Formula  Symmetry  Theory  Result
Ti$_6$IrCu  I4/mmm  r²SCAN  average atomic basin volume of titanium from Bader analysis 14.2 Å3; average atomic basin volume of iridium from Bader analysis 24.8 Å3; average atomic basin volume of copper from Bader analysis 16.1 Å3
SrPd$_2$In  Pmma  r²SCAN  average atomic basin volume of strontium from Bader analysis 19.3 Å3; average atomic basin volume of palladium from Bader analysis 21.1 Å3; average atomic basin volume of indium from Bader analysis 29.4 Å3
FrSbCl$_4$  C2/m  r2SCAN+rVV10  average atomic basin volume of francium from Bader analysis 40.9 Å3; average atomic basin volume of antimony from Bader analysis 20.7 Å3; average atomic basin volume of chlorine from Bader analysis 31.1 Å3
LaNiZn$_4$  P-6m2  r²SCAN  average atomic basin volume of lanthanum from Bader analysis 22.1 Å3; average atomic basin volume of nickel from Bader analysis 15.4 Å3; average atomic basin volume of zinc from Bader analysis 16.0 Å3
CaPdCu$_2$Ga$_4$  R-3m  r²SCAN  average atomic basin volume of calcium from Bader analysis 15.0 Å3; average atomic basin volume of palladium from Bader analysis 17.3 Å3; average atomic basin volume of copper from Bader analysis 15.2 Å3; average atomic basin volume of gallium from Bader analysis 18.5 Å3
Cs$_6$AlAs$_3$  P2$_1$/m  r2SCAN+rVV10  average atomic basin volume of cesium from Bader analysis 36.9 Å3; average atomic basin volume of aluminum from Bader analysis 12.1 Å3; average atomic basin volume of arsenic from Bader analysis 47.2 Å3
Rb4ThPu3Se8  R-3m  r2SCAN+rVV10  average atomic basin volume of rubidium from Bader analysis 28.7 Å3; average atomic basin volume of thorium from Bader analysis 22.4 Å3; average atomic basin volume of plutonium from Bader analysis 22.8 Å3; average atomic basin volume of selenium from Bader analysis 38.6 Å3
Sr$_2$RhPtSn$_4$  Amm2  r²SCAN  average atomic basin volume of strontium from Bader analysis 19.7 Å3; average atomic basin volume of rhodium from Bader analysis 23.4 Å3; average atomic basin volume of platinum from Bader analysis 26.8 Å3; average atomic basin volume of tin from Bader analysis 27.3 Å3
BaMn$_4$Se$_8$  R-3m  r2SCAN+rVV10  average atomic basin volume of barium from Bader analysis 30.9 Å3; average atomic basin volume of manganese from Bader analysis 10.5 Å3; average atomic basin volume of selenium from Bader analysis 32.0 Å3
Sr$_2$Ni$_2$Ga$_3$  C2/m  r²SCAN  average atomic basin volume of strontium from Bader analysis 20.1 Å3; average atomic basin volume of nickel from Bader analysis 18.4 Å3; average atomic basin volume of gallium from Bader analysis 21.3 Å3
Rb$_3$YSc$_2$Se$_6$  C2/m  r2SCAN+rVV10  average atomic basin volume of rubidium from Bader analysis 27.4 Å3; average atomic basin volume of yttrium from Bader analysis 15.2 Å3; average atomic basin volume of scandium from Bader analysis 11.1 Å3; average atomic basin volume of selenium from Bader analysis 36.4 Å3
BaNi$_5$P$_2$  Immm  r²SCAN  average atomic basin volume of barium from Bader analysis 22.7 Å3; average atomic basin volume of nickel from Bader analysis 12.9 Å3; average atomic basin volume of phosphorus from Bader analysis 14.7 Å3
Ir6In5B2  P-62m  r²SCAN  average atomic basin volume of iridium from Bader analysis 19.7 Å3; average atomic basin volume of indium from Bader analysis 17.0 Å3; average atomic basin volume of boron from Bader analysis 6.1 Å3
HfNi7P2  I4/mmm  r²SCAN  average atomic basin volume of hafnium from Bader analysis 12.1 Å3; average atomic basin volume of nickel from Bader analysis 11.8 Å3; average atomic basin volume of phosphorus from Bader analysis 13.2 Å3
FrTl$_4$Br$_5$  Immm  r2SCAN+rVV10  average atomic basin volume of francium from Bader analysis 43.0 Å3; average atomic basin volume of thallium from Bader analysis 34.0 Å3; average atomic basin volume of bromine from Bader analysis 41.0 Å3
PtSn$_5$  I4/mcm  r²SCAN  average atomic basin volume of platinum from Bader analysis 23.1 Å3; average atomic basin volume of tin from Bader analysis 26.1 Å3
Mn$_2$GeO$_4$  Imma  r2SCAN+U  average atomic basin volume of manganese from Bader analysis 9.6 Å3; average atomic basin volume of germanium from Bader analysis 8.0 Å3; average atomic basin volume of oxygen from Bader analysis 13.2 Å3
Ba4Au3Si20  Pm-3n  r²SCAN  average atomic basin volume of barium from Bader analysis 25.8 Å3; average atomic basin volume of gold from Bader analysis 27.3 Å3; average atomic basin volume of silicon from Bader analysis 19.3 Å3
Hf3Ru2Au  P4/mmm  r²SCAN  average atomic basin volume of hafnium from Bader analysis 13.4 Å3; average atomic basin volume of ruthenium from Bader analysis 21.3 Å3; average atomic basin volume of gold from Bader analysis 23.8 Å3
SrLaS₂F  #129  r²SCAN  average atomic basin volume of strontium from Bader analysis 17.9 Å3; average atomic basin volume of lanthanum from Bader analysis 21.9 Å3; average atomic basin volume of sulfur from Bader analysis 33.9 Å3; average atomic basin volume of fluorine from Bader analysis 13.8 Å3
ScNi$_5$  Cmmm  r²SCAN  average atomic basin volume of scandium from Bader analysis 9.2 Å3; average atomic basin volume of nickel from Bader analysis 12.3 Å3
Ba$_2$Zn$_5$In  Cmcm  r²SCAN  average atomic basin volume of barium from Bader analysis 27.9 Å3; average atomic basin volume of zinc from Bader analysis 22.5 Å3; average atomic basin volume of indium from Bader analysis 35.1 Å3
La$_3$Pd$_4$Sn$_7$  C2/m  r²SCAN  average atomic basin volume of lanthanum from Bader analysis 23.0 Å3; average atomic basin volume of palladium from Bader analysis 22.8 Å3; average atomic basin volume of tin from Bader analysis 24.5 Å3
FeNi$_2$B  Pnma  r²SCAN  average atomic basin volume of iron from Bader analysis 9.9 Å3; average atomic basin volume of nickel from Bader analysis 10.3 Å3; average atomic basin volume of boron from Bader analysis 7.5 Å3